Calculated properties

Compound; Symmetry; Functional; Result
Ni5Pt4; I4/mmm; r²SCAN; "absolute value of the spin moment μS at the Pt site (SOC included) 0.35 μ_B; net spin moment with SOC 5.54 μB per formula unit"
CaBi3; P-1; r2SCAN+rVV10; "reflectance at 450 nm 59 %; reflectance at 550 nm 62 %; reflectance at 633 nm 62 %; reflectance at 650 nm 62 %"
Ti2Ni2RhPtAl2; P-4m2; r²SCAN; "free-carrier plasma frequency 2.47 eV; root-mean-square Fermi velocity 3.13 ×10⁵ m/s; resistivity–mean free path product (ρλ) 27.7 ×10⁻¹⁶ Ω m²; lowest Drude plasma frequency 0.82 eV; maximum plasma frequency 4.12 eV; resistivity × MFP along the best axis 10.7 ×10⁻¹⁶ Ω m²"
AgHgPS3; Cc; r²SCAN; heat of formation -0.2 eV atom⁻¹